Computed values

PbRu (Pm3̄m, No. 221) by DFT-HSE06 (remark: doubtful) → average DOS within approximately ±0.2 eV of the Fermi level 0.195 states/eV per atom
AsBi₃Nb₃Ta (Pmm2, No. 25), +1.2% uniaxial strain along [010] by DFT-HSE06 → average DOS within approximately ±0.2 eV of the Fermi level 0.203 states/eV per atom, strain energy 1.038 meV atom⁻¹, uniaxial stress (tension positive) 1.374 GPa
Au₂MgSc (P4/mmm, No. 123) by r2SCAN+SOC → average DOS within approximately ±0.2 eV of the Fermi level 0.471 states/eV per atom
BaCa₂LaPt (P4/mmm, No. 123), on the lattice of BaSrCa2Pt by DFT-r2SCAN → average DOS within approximately ±0.2 eV of the Fermi level 0.752 states/eV per atom, unscreened plasma energy averaged over polarisation directions 2.642 eV, ωp (basal plane) 2.466 eV, intraband plasma energy for polarisation parallel to the c axis 2.962 eV, product of resistivity and electron mean free path, averaged over directions 28.96 10⁻¹⁶ Ω m², ab-plane ρ × λ 33.03 10⁻¹⁶ Ω m²
CaF2-type iron disilicide, +1% biaxial strain in the (111) plane, other dimensions held by DFT-r2SCAN → average DOS within approximately ±0.2 eV of the Fermi level 0.859 states/eV per atom, Fermi-surface average of vF 4.187 10⁵ m/s, strain energy 3.293 meV atom⁻¹, mean in-plane stress (negative in compression) 3.971 GPa
Ti5CN4 (P-6m2) by rev-vdW-DF2 → average DOS within approximately ±0.2 eV of the Fermi level 0.827 states/eV per atom, spin polarization near the Fermi level 19.83 %, maximum atom-resolved spin moment 0.336 μ_B
C₂N₂TaV₃ (P3m1, No. 156) by rev-vdW-DF2 → average DOS within approximately ±0.2 eV of the Fermi level 0.748 states/eV per atom
ordered Sn₀.₃₇₅Si₀.₆₂₅ (R3m, No. 160) by DFT-HSE06 → average DOS within approximately ±0.2 eV of the Fermi level 0.114 states/eV per atom